{"formula": "tetragonal Li2LaGaO4", "sg": "I-42m", "xc": "HSEsol", "elastic Debye temperature [K]": 480.8}
{"formula": "CsLi2Cl2I", "sg": "P21/m", "xc": "DFT-PBEsol", "elastic Debye temperature [K]": 111.0}
{"formula": "tetragonal HfPt2Au", "sg": "I4/mmm", "xc": "DFT-PBEsol", "elastic Debye temperature [K]": 290.8}
{"formula": "tetragonal AgRh2Si", "sg": "P4/mmm", "xc": "DFT-PBEsol", "elastic Debye temperature [K]": 383.6}